Calculated properties

MnPtCr$_{2}$O$_{8}$ in Cmmm, no. 65 / r²SCAN+U / sunlight absorbed by an opaque piece: 73 % / daylight through a 10 nm film: 71 % / width of hyperbolic range: 0.00 eV / mean interband ε2 from 800 to 2500 nm: 8.5